Simulation summary

Ga₂PtLa, thin film exposing the (001) face, ca. 9 Å thick, in the ordered crystal's own setting
functional: HSE06
density of states within about 0.2 eV of the Fermi level: 0.760 states/eV per atom

(110) AuMoZr₂ surface (#123), 7.2-Å-thick slab
functional: PBEsol
density of states within about 0.2 eV of the Fermi level: 1.037 states/eV per atom

Cu₂AgNi (#139)
functional: r²SCAN+rVV10
density of states within about 0.2 eV of the Fermi level: 0.428 states/eV per atom
mean Fermi velocity: 5.891 10⁵ m/s

(101̄1) AlB2-type tantalum diboride surface (#191), 16.6-Å-thick slab
functional: HSE06
density of states within about 0.2 eV of the Fermi level: 0.221 states/eV per atom

(110) AlMn₂Mo surface (#123), 8.3-Å-thick slab
functional: PBEsol
density of states within about 0.2 eV of the Fermi level: 0.823 states/eV per atom
spin polarisation near the Fermi level: -33.60 %
largest spin moment on one atom: 1.934 μB

Sr2SnSb2 (P4/mbm), (100) surface, 16.4 Å film
functional: MS-B86bl
remark: doubtful
density of states within about 0.2 eV of the Fermi level: 0.284 states/eV per atom

(001) TaHfSi surface (#139), 21.7-Å-thick slab
functional: WC
density of states within about 0.2 eV of the Fermi level: 0.576 states/eV per atom

(112̄0) AlAgCo₂ surface (#156), 4.0-Å-thick slab
functional: PBEsol
density of states within about 0.2 eV of the Fermi level: 0.969 states/eV per atom
spin polarisation near the Fermi level: -40.29 %
largest spin moment on one atom: 1.893 μB

ScGeTe₃ (#11), ultrathin sheet, layer count 2
functional: TM
density of states within about 0.2 eV of the Fermi level: 0.389 states/eV per atom

(100) Al₄Ni₂CoIr surface (#107), 4.0-Å-thick slab
functional: HSE06
density of states within about 0.2 eV of the Fermi level: 0.459 states/eV per atom

2H-vanadium(IV) sulfide, ultrathin sheet, layer count 3
functional: r²SCAN+rVV10
density of states within about 0.2 eV of the Fermi level: 0.146 states/eV per atom
spin polarisation near the Fermi level: -54.87 %
largest spin moment on one atom: 1.019 μB

(100) Sn₃In₈ surface (#12), 10.2-Å-thick slab
functional: HSE06
density of states within about 0.2 eV of the Fermi level: 0.339 states/eV per atom

ordered In₀.₆Ga₀.₄P₀.₂Sb₀.₈ (#160)
functional: PBEsol
density of states within about 0.2 eV of the Fermi level: 0.093 states/eV per atom
shear modulus (Hill average): 22.41 GPa
Young's modulus (Hill average): 58.11 GPa
elastic constant C11: 76.87 GPa
elastic constant C12: 32.99 GPa
elastic constant C13: 28.89 GPa

CrHfP, thin film exposing the (001) face, ca. 8 Å thick, outermost hafnium exchanged for niobium
functional: LDA
density of states within about 0.2 eV of the Fermi level: 0.906 states/eV per atom
largest spin moment on one atom: 0.000 μB

(110) In₂Ir₃V surface (#123), 6.2-Å-thick slab
functional: PBEsol
density of states within about 0.2 eV of the Fermi level: 0.989 states/eV per atom

La2Mn2O3Se2 (I4/mmm), (100) surface, 6.0 Å film
functional: PBEsol
remark: not the ground state
density of states within about 0.2 eV of the Fermi level: 0.289 states/eV per atom
spin polarisation near the Fermi level: -25.58 %
largest spin moment on one atom: 3.868 μB

(110) MnCrVSi surface (#216), 6.0-Å-thick slab
functional: r2SCAN
remark: doubtful
density of states within about 0.2 eV of the Fermi level: 0.573 states/eV per atom
spin polarisation near the Fermi level: -29.45 %
largest spin moment on one atom: 3.051 μB

(010) NbTaN surface (#11), 9.3-Å-thick slab
functional: PBEsol
density of states within about 0.2 eV of the Fermi level: 0.580 states/eV per atom

(001) Mn₂Ti₇ surface (#12), 17.9-Å-thick slab
functional: LDA
density of states within about 0.2 eV of the Fermi level: 1.216 states/eV per atom

SnInCu (#129)
functional: HSE06
density of states within about 0.2 eV of the Fermi level: 0.319 states/eV per atom

(100) Hf₃CSb surface (#63), 3.5-Å-thick slab
functional: r2SCAN
density of states within about 0.2 eV of the Fermi level: 0.714 states/eV per atom

La6In2Sb (P-62m), (10-10) surface, 15.1 Å film
functional: HSE06
density of states within about 0.2 eV of the Fermi level: 1.180 states/eV per atom

palladium(II) hexafluoropalladate(IV) (#150), (101̄0) surface plane, 15.6-Å-thick slab
functional: HSE06
density of states within about 0.2 eV of the Fermi level: 0.203 states/eV per atom

(110) Zn₃AuCa surface (#63), 15.3-Å-thick slab
functional: HSE06
density of states within about 0.2 eV of the Fermi level: 0.397 states/eV per atom